Computed values

Q: What does r2SCAN+rVV10 give for the band of the Si-H stretch of SiH bonded to Ge and two Si (one mode per cell) at the reacting site before the step H* + H* → H2(g) (at the two atoms of one dimer (Si-H and Ge-H)) on otherwise adsorbate-free Si(001)(2×1) (2.4 nm² surface cell)?
A: The average length of the stretching bonds is 1.490 Å and the bond-parallel Cartesian force constant k∥ between the two bonded atoms is 16.4 eV/Å².

Task: estimate the r2SCAN+rVV10 result for the band of the Si-N stretch of NH2 bonded to Si (mixed with the motion of the slab's own bonds; one mode per cell) at the reacting site before the step N-H* + SiMe3(NMe2) → N-SiMe3* + HNMe2 on α-cristobalite SiO2(101) with 4.9 NH2 per nm² (1.6 nm² cell) (remark: one of several forms of this termination).
Answer: average length of the stretching bonds 1.706 Å, bond-parallel Cartesian force constant k∥ between the two bonded atoms 22.6 eV/Å² and relative weight of the specified vibration in the band 71 %